Calculations on the reaction O-H* + Cu(hfac)2 → O-Cu(hfac)* + Hhfac (Cu(hfac)2 = bis(hexafluoroacetylacetonato)copper) at a full inhibitor layer of (dimethylamino)trimethylsilane (bound by SiMe3(NMe2) + H* → SiC3H9* + C2H7N; 2.8 per nm²) on a-SiO$_{2}$ with a surface OH coverage of 4.1 per nm² (at a gas pressure of 10 Pa, in a 1.45 nm² simulation cell) with transition-state theory on HSE06-D3(BJ)//r2SCAN+rVV10 (remark: not checked against measurements; crowded by its periodic images; one patch of a glass that a learned potential made; the slab has a lower form; with estimated vibrations) yield an Arrhenius activation energy of the reaction from the adsorbed state at 250 °C of 2.26 eV and a log k (base 10, k in s⁻¹) for the surface reaction from the adsorbed state at 250 °C of -10.0. Calculations on the reaction Cl* + Hf(MeCp)2Me(OMe) → Me* + Hf(MeCp)2Cl(OMe) (Hf(MeCp)2Me(OMe) = methoxo(methyl)bis(methylcyclopentadienyl)hafnium) on chlorinated monoclinic HfO2(-111), with 2.3 terminal Cl and 6.9 bridging Cl per nm² (1.31 nm² cell, gas at 10 Pa) with transition-state theory on ωB97M-V//r2SCAN+rVV10 (remark: r2SCAN+rVV10 missed its lab check on sticking probabilities; includes the strain of a crowded layer) yield an Arrhenius activation energy of the reaction from the adsorbed state at 250 °C of 1.67 eV, a log k (base 10, k in s⁻¹) for the surface reaction from the adsorbed state at 250 °C of -5.4, a log10 of the backward rate constant (s⁻¹) at 250 °C of -4.1 and a base-10 logarithm of the reactive sticking coefficient, 250 °C of -16.6. With transition-state theory on optB88-vdW//r2SCAN+rVV10, we obtain for the reaction Y(MeCp)3 → C18H20Y* + H* (by C-H scission; Y(MeCp)3 = tris(methylcyclopentadienyl)yttrium) at a full inhibitor layer of (dimethylamino)trimethylsilane (bound by SiMe3(NMe2) → SiC5H14N* + ½ H2; 2.0 per nm²) on bare W(110) (1.48 nm² cell, gas at 10 Pa) (remark: not checked against measurements; the inhibitors move aside, over an unknown barrier; with estimated vibrations) an Arrhenius activation energy of the reaction from the adsorbed state at 250 °C of 1.39 eV, a log k (base 10, k in s⁻¹) for the surface reaction from the adsorbed state at 250 °C of -0.3, a log10 of the backward rate constant (s⁻¹) at 250 °C of 6.3 and a base-10 logarithm of the reactive sticking coefficient, 250 °C of -8.9. Calculations on the reaction [C2H5S]* + Mo(CO)6 → [C2H5S]Mo(CO)5* + CO at a full inhibitor layer of ethanethiol (bound by EtSH → C2H5S* + ½ H2; 5.0 per nm²) on bare TiN(100) (1.78 nm² cell, gas at 10 Pa) with transition-state theory on rev-vdW-DF2//r2SCAN+rVV10 (remark: not checked against measurements; an unconfirmed saddle; its electronic state is in doubt; other bonds change too; with estimated vibrations) yield an Arrhenius activation energy of the reaction from the adsorbed state at 250 °C of 1.62 eV and a log k (base 10, k in s⁻¹) for the surface reaction from the adsorbed state at 250 °C of -4.9.